Computed values

HfZn3Ga3 in R-3m, rhombohedral ((0001) biaxial strain, ε = -1.5%) was studied in DFT (PBEsol), where its mean atomic volume equals 17.0 Å3/atom.
Within PET-OMat-S (machine-learned potential), Mn2Ga2AlIn in Amm2, orthorhombic is found to have a mean atomic volume of 17.3 Å3/atom.